tetragonal BaPdBi2 in No. 129; r2SCAN+rVV10; cell volume per atom 31.3 Å^3/atom
TlMo3S3 in P63/m; r2SCAN+rVV10; cell volume per atom 20.5 Å^3/atom